DFT results

Formula; Symmetry; System; Method; Remark; Result
Sr3CdS4; #221; -; PBEsol; -; bulk modulus K 57 GPa
Sc2BAlN4; #156; -; r²SCANh; -; theoretical lowest direct bandgap 3.640 eV
InGaN2; R3m; -; r²SCAN; -; cell volume per atom 13.5 Å³/atom
Ni2In; Fd-3m; -; SevenNet-0 (machine-learned potential); -; lowest q = 0 optical phonon frequency ν_opt (minus sign if imaginary) 69.06 cm-1
CdMg2S2Se; R3m; at 4 GPa; PET-OMat-S+D3(BJ) (machine-learned potential); -; lowest q = 0 optical phonon frequency ν_opt (minus sign if imaginary) 31.90 cm-1
ordered HgS0.6Te0.4; #119; -; Stillinger-Weber (force field); -; "single-crystal elastic constant C44 22.66 GPa; VRH Poisson's ratio 0.357; isotropic aggregate V_P 3.089 km s⁻¹; polycrystalline transverse sound velocity 1.455 km s⁻¹; elastic Debye temperature θ_D 160.1 K"
In2AlNP2; #119; -; WC; doubtful: it includes the strain energy of another functional's geometry; heat of formation -0.18 eV atom⁻¹
NbMoNi4Si6; #6; -; HSE06; doubtful: the cell and its end members may not have kept one structure; mixing enthalpy with respect to R3m MoNi2Si3 and R3m NbNi2Si3 -5.748 meV atom⁻¹